compound & system & method & remark & result \\
\hline
amorphous InGaZnO$_{4}$ generated with a cooling rate of 270 K/ps & O atom (bonded to 2 In and 1 Zn; 2.65 Å from the defect) at an O vacancy (charge 0; the missing O was bonded to 1 In, 1 Ga and 2 Zn; nearest metals Ga at 1.7 Å, In at 1.8 Å, Zn at 2.5 Å, Zn at 2.6 Å and Ga at 3.4 Å) & HSE06 on r2SCAN geometries & such values missed their lab check; a learned potential made the glass; the sign means little, as η is near 1 & oxygen-17 quadrupolar coupling C_Q 5.67 MHz \\
a-In–Ga–Zn–O with cation ratio In:Ga:Zn = 4:2:3 & O atom (bonded to 1 Ga and 2 Zn at 1.81 to 1.94 Å), quenched structure 5, no defects & HSE06 on r2SCAN geometries & such values missed their lab check; a learned potential made the glass & oxygen-17 quadrupolar coupling C_Q 4.75 MHz \\
amorphous In-Ga-Zn oxide (In:Ga:Zn = 2:3:1) & O atom (bonded to 2 Ga and 1 Zn; 3.73 Å from the defect) at interstitial H (charge +1; as a hydroxyl; nearest metals Ga at 2.4 Å, Ga at 2.7 Å, In at 2.7 Å, Zn at 2.8 Å and Ga at 2.9 Å) & LAK on r2SCAN geometries & such values missed their lab check; a learned potential made the glass & oxygen-17 quadrupolar coupling C_Q 4.64 MHz \\
amorphous In-Ga-Zn oxide (In:Ga:Zn = 1:4:1) & O atom (bonded to 2 In and 2 Ga; 3.47 Å from the defect) at interstitial H (charge -1; as a hydroxyl; nearest metals Ga at 2.4 Å, Ga at 2.5 Å, In at 2.6 Å, Ga at 2.7 Å and In at 2.9 Å) & DFT (r2SCAN) & such values missed their lab check; a learned potential made the glass; metals trap two of the electrons, and in HSE06 such forms are almost never as stable as charge +1; includes a lasting rearrangement of the glass & oxygen-17 quadrupolar coupling C_Q 2.80 MHz; electric field gradient asymmetry parameter 0.45 \\
amorphous In2O3 & O atom (bonded to 3 In; 3.70 Å from the defect) at interstitial H (charge -1; as H on metal; nearest metals In at 1.8 Å, In at 2.0 Å, In at 3.1 Å, In at 3.4 Å and In at 3.4 Å) & HSE06 on r2SCAN geometries & such values missed their lab check; a learned potential made the glass; usually not the lowest form at this charge; includes a lasting rearrangement of the glass & oxygen-17 quadrupolar coupling C_Q 4.27 MHz \\
amorphous In-Zn-O with In:Zn = 1:3 & O atom (bonded to 2 In and 2 Zn; 3.80 Å from the defect) at interstitial H (charge -1; as a hydroxyl; nearest metals Zn at 2.3 Å, Zn at 2.5 Å, Zn at 2.6 Å, In at 2.7 Å and Zn at 3.0 Å) & DFT (r2SCAN) & such values missed their lab check; a learned potential made the glass; it may ionize in a larger cell; metals trap two of the electrons, and in HSE06 such forms are almost never as stable as charge +1 & oxygen-17 quadrupolar coupling C_Q 3.25 MHz; electric field gradient asymmetry parameter 0.80 \\
amorphous Ga2O3 & O atom (bonded to 3 Ga; 3.42 Å from the defect) at an O vacancy holding one H (charge -1; as H on metal; the missing O was bonded to 3 Ga; nearest metals Ga at 1.1 Å, Ga at 1.6 Å, Ga at 2.5 Å, Ga at 3.1 Å and Ga at 3.4 Å) & LAK on r2SCAN geometries & such values missed their lab check; a learned potential made the glass; metals trap two of the electrons, and in HSE06 such forms are almost never as stable as charge +1 & oxygen-17 quadrupolar coupling C_Q 5.63 MHz \\
a-In–Ga–Zn–O with cation ratio In:Ga:Zn = 1:3:2 & O atom (bonded to 1 In and 2 Ga; 3.20 Å from the defect) at an O vacancy holding one H (charge +1; as H on metal; the missing O was bonded to 2 In and 1 Ga; nearest metals Ga at 1.8 Å, In at 2.1 Å, In at 2.2 Å, Ga at 3.1 Å and Ga at 3.2 Å) & HSE06 on r2SCAN geometries & such values missed their lab check; a learned potential made the glass & oxygen-17 quadrupolar coupling C_Q 5.68 MHz \\
amorphous In-Zn-O with In:Zn = 5:1 & O atom (neighbours Zn at 2.01 Å (which has 5 O), In at 2.17 Å (5 O), In at 2.23 Å (6 O), In at 2.31 Å (6 O); 3.99 Å from the defect) at interstitial H (charge -1; as H on metal; nearest metals In at 2.0 Å, In at 2.0 Å, In at 2.7 Å, In at 3.1 Å and In at 3.2 Å) & LAK on r2SCAN geometries & such values missed their lab check; a learned potential made the glass; usually not the lowest form at this charge; includes a lasting rearrangement of the glass & oxygen-17 quadrupolar coupling C_Q -2.45 MHz; electric field gradient asymmetry parameter 0.69 \\
a-In–Ga–Zn–O with cation ratio In:Ga:Zn = 2:1:1 & O atom (bonded to 1 In, 1 Ga and 2 Zn; 3.06 Å from the defect) at an O vacancy (charge +2; the missing O was bonded to 1 In, 2 Ga and 1 Zn; nearest metals Ga at 2.1 Å, Ga at 2.2 Å, In at 2.7 Å, Ga at 3.0 Å and Zn at 3.1 Å) & HSE06 on r2SCAN geometries & such values missed their lab check; a learned potential made the glass; includes a lasting rearrangement of the glass & oxygen-17 quadrupolar coupling C_Q -3.36 MHz \\
amorphous In-Ga-Zn oxide (In:Ga:Zn = 3:2:1) & O atom (bonded to 1 In, 1 Ga and 1 Zn; 3.51 Å from the defect) at interstitial H (charge +1; as a hydroxyl; nearest metals Ga at 2.4 Å, Ga at 2.7 Å, In at 2.8 Å, Ga at 3.1 Å and Ga at 3.4 Å) & HSE06 on r2SCAN geometries & such values missed their lab check; a learned potential made the glass & oxygen-17 quadrupolar coupling C_Q 4.03 MHz \\
a-In–Ga–Zn–O with cation ratio In:Ga:Zn = 3:1:2 & O atom (bonded to 1 In, 1 Ga and 2 Zn; 2.79 Å from the defect) at an O vacancy holding two H (charge +2; as one H on metal and a hydroxyl; the missing O was bonded to 1 In, 1 Ga and 2 Zn; nearest metals Zn at 1.7 Å, Ga at 2.0 Å, Zn at 2.1 Å, In at 3.0 Å and Ga at 3.4 Å) & LAK on r2SCAN geometries & such values missed their lab check; a learned potential made the glass; includes a lasting rearrangement of the glass & oxygen-17 quadrupolar coupling C_Q -2.72 MHz \\